compound; space group; system; functional; result; lab value
Ir₂CoFe; I4̄m2; -; DFT (r2SCAN); "density ρ 16.06 g cm⁻³; decomposition energy (negative if stable) 101 meV atom⁻¹; cohesive energy per atom 5.93 eV/atom; DOS at the Fermi level 0.88 per eV per atom"; -
WV₈Ge; I4₁/a; -; DFT (r2SCAN); "density ρ 8.13 g cm⁻³; decomposition energy (negative if stable) 62 meV atom⁻¹; cohesive energy per atom 5.04 eV/atom; DOS at the Fermi level 1.30 per eV per atom"; -
TiSi₂N₄; Pbca; -; DFT (r2SCAN); "density ρ 3.63 g cm⁻³; cohesive energy per atom 5.99 eV/atom"; -
CoNdSi; I4₁md; -; DFT (r2SCAN); "density ρ 6.50 g cm⁻³; decomposition energy (negative if stable) 139 meV atom⁻¹; DOS at the Fermi level 0.50 per eV per atom"; -
GaP₃N₆; P2₁2₁2₁; -; r2SCAN+rVV10; "density ρ 3.74 g cm⁻³; decomposition energy (negative if stable) -65 meV atom⁻¹; cohesive energy per atom 4.82 eV/atom"; -
monoclinic wolframite-type copper tungstate; -; -; r2SCAN+U; "density ρ 7.90 g cm⁻³; decomposition energy (negative if stable) 11 meV atom⁻¹"; CuWO4 (P-1): density 7.5 g/cm³ (298 K)
In₃Pd₂RuCo₃Sc₃; Imm2; -; DFT (r2SCAN); "density ρ 8.23 g cm⁻³; decomposition energy (negative if stable) 61 meV atom⁻¹; cohesive energy per atom 4.47 eV/atom; DOS at the Fermi level 0.35 per eV per atom"; -
Mn2GaAl; P4/mmm; -; DFT (r2SCAN); "density ρ 6.14 g cm⁻³; decomposition energy (negative if stable) -2 meV atom⁻¹; cohesive energy per atom 3.51 eV/atom; DOS at the Fermi level 0.33 per eV per atom"; -
Sn₃AlInN₄; P3m1; -; r2SCAN+rVV10; "density ρ 6.38 g cm⁻³; decomposition energy (negative if stable) 292 meV atom⁻¹; cohesive energy per atom 4.12 eV/atom; DOS at the Fermi level 0.20 per eV per atom"; -
PdHfSe3; P-3m1; no spin; r2SCAN+rVV10; "density ρ 7.98 g cm⁻³; cohesive energy per atom 4.79 eV/atom; DOS at the Fermi level 0.145 per eV per atom"; -
Ni₄Co₃; I4/mmm; -; DFT (r2SCAN); "density ρ 9.21 g cm⁻³; decomposition energy (negative if stable) 9 meV atom⁻¹; cohesive energy per atom 4.70 eV/atom; DOS at the Fermi level 0.69 per eV per atom"; -
RuY₂O₆; P1̄; -; DFT (r2SCAN); "density ρ 5.57 g cm⁻³; decomposition energy (negative if stable) 31 meV atom⁻¹; cohesive energy per atom 6.11 eV/atom"; -
V2O3; C2/c; -; r2SCAN+U; density ρ 4.91 g cm⁻³; V2O3 (R-3c): density 4.87 g/cm³ (293 K)
vanadium(III) oxyfluoride (VOF); Pna2₁; -; r2SCAN+U; density ρ 4.40 g cm⁻³; VOF (rutile, P42/mnm): density 4.41 g/cm³ (X-ray density, X-ray cell)
CrV2O6; Pc; -; r2SCAN+U; "density ρ 4.64 g cm⁻³; decomposition energy (negative if stable) 30 meV atom⁻¹"; -
ZrY₂N₂S₂; P2/m; -; r2SCAN+rVV10; "density ρ 4.73 g cm⁻³; decomposition energy (negative if stable) 29 meV atom⁻¹; cohesive energy per atom 6.51 eV/atom"; -
ZrMgN₂; R3̄m; -; r2SCAN+rVV10; "density ρ 5.23 g cm⁻³; decomposition energy (negative if stable) 11 meV atom⁻¹; cohesive energy per atom 6.01 eV/atom"; -
BiCuVO6; P-1; -; r2SCAN+rVV10; "density ρ 5.77 g cm⁻³; cohesive energy per atom 4.63 eV/atom"; -
MnY₃O₆; P1̄; -; r2SCAN+U; "density ρ 5.07 g cm⁻³; decomposition energy (negative if stable) 44 meV atom⁻¹"; -
Sb2Si3S6; P-1; -; r2SCAN+rVV10; "density ρ 2.89 g cm⁻³; decomposition energy (negative if stable) 31 meV atom⁻¹; cohesive energy per atom 4.09 eV/atom"; -
Al₂FeSi; P2₁/c; spin-restricted; DFT (r2SCAN); "density ρ 4.25 g cm⁻³; cohesive energy per atom 4.29 eV/atom; DOS at the Fermi level 0.315 per eV per atom"; -
Ag₂GeMo₂S₃; Pm; -; r2SCAN+rVV10; "density ρ 6.64 g cm⁻³; decomposition energy (negative if stable) 181 meV atom⁻¹; cohesive energy per atom 4.36 eV/atom; DOS at the Fermi level 0.12 per eV per atom"; -
MgVBe2; Pmm2; -; DFT (r2SCAN); "density ρ 2.83 g cm⁻³; decomposition energy (negative if stable) 218 meV atom⁻¹; cohesive energy per atom 3.46 eV/atom; DOS at the Fermi level 0.36 per eV per atom"; -
TaAgSb₂Te₆; Cm; -; r2SCAN+rVV10; "density ρ 7.26 g cm⁻³; decomposition energy (negative if stable) 72 meV atom⁻¹; cohesive energy per atom 3.35 eV/atom; DOS at the Fermi level 0.34 per eV per atom"; -
PtY₂P₂S; P3̄; -; r2SCAN+rVV10; "density ρ 6.49 g cm⁻³; decomposition energy (negative if stable) 243 meV atom⁻¹; cohesive energy per atom 5.66 eV/atom; DOS at the Fermi level 0.48 per eV per atom"; -
Al₂Au₅SrAs; Pmma; -; DFT (r2SCAN); "density ρ 11.19 g cm⁻³; decomposition energy (negative if stable) 42 meV atom⁻¹; cohesive energy per atom 3.75 eV/atom; DOS at the Fermi level 0.27 per eV per atom"; -
BaHfAg4; Pmma; -; DFT (r2SCAN); "density ρ 8.74 g cm⁻³; decomposition energy (negative if stable) 170 meV atom⁻¹; cohesive energy per atom 3.33 eV/atom; DOS at the Fermi level 0.61 per eV per atom"; -
HfV2O5; P21/c; -; r2SCAN+U; "density ρ 6.80 g cm⁻³; decomposition energy (negative if stable) 28 meV atom⁻¹"; -
ZrY₂GeTe₆; Fdd2; -; r2SCAN+rVV10; "density ρ 5.58 g cm⁻³; decomposition energy (negative if stable) 57 meV atom⁻¹; cohesive energy per atom 4.50 eV/atom"; -
HfPa₂O₇; R3̄m; -; DFT (r2SCAN); "density ρ 9.82 g cm⁻³; decomposition energy (negative if stable) 61 meV atom⁻¹; cohesive energy per atom 7.66 eV/atom"; -
Al₂Zn₃Ni₈Sc₃; Pm3̄m; -; DFT (r2SCAN); "density ρ 6.82 g cm⁻³; decomposition energy (negative if stable) 43 meV atom⁻¹; cohesive energy per atom 4.27 eV/atom; DOS at the Fermi level 0.60 per eV per atom"; -
PtLaSb; P6₃/mmc; -; DFT (r2SCAN); "density ρ 9.87 g cm⁻³; decomposition energy (negative if stable) -92 meV atom⁻¹; cohesive energy per atom 5.37 eV/atom; DOS at the Fermi level 0.25 per eV per atom"; -